DFT results

Task: estimate the rev-vdW-DF2//r2SCAN+rVV10 result for the reaction Al* + DME(g) → Al(DME)* (DME = 1,2-dimethoxyethane) at the added Al atom (originally bonded to 5 F) on α-AlF3 (01-12) surface with one additional AlF3 unit on it (1.92 nm² cell) (remark: not checked against measurements; a state may be metastable).
Answer: reaction energy of ligand uptake -1.92 eV

Q: What does RPBE//r2SCAN+rVV10 give for the reaction Hf(C2H5)3* + F* + Zn(C2H5)2(g) → Hf(C2H5)4* + ZnF(C2H5)(g) at the added Hf atom (originally bonded to 6 F) on HfF4(100) with one added HfF4 unit (1.52 nm² cell) (remark: not checked against measurements)?
A: The reaction energy of ligand uptake is 2.17 eV.

Q: What does r2SCAN+rVV10 give for the reaction Zr(CF3COO)3* + F* + CF3COOH(g) → Zr(CF3COO)4* + HF(g) at the added Zr atom (originally bonded to 6 F) on β-ZrF4(100) decorated with a single ZrF4 unit (1.54 nm² cell) (remark: not checked against measurements; a state may be metastable)?
A: The reaction energy of ligand uptake is 0.16 eV.

Task: estimate the rev-vdW-DF2//r2SCAN+rVV10 result for the reaction Al(SCH3)2* + F* + CH3SH(g) → Al(SCH3)3* + HF(g) at a top Al atom (originally bonded to 3 O and 3 F) on fluorinated (0001)-oriented alpha-phase Al2O3, fluorine areal density 15.3×10¹⁴ cm⁻² (1.37 nm² cell) (remark: not checked against measurements; a state may be metastable).
Answer: reaction energy of ligand uptake 1.64 eV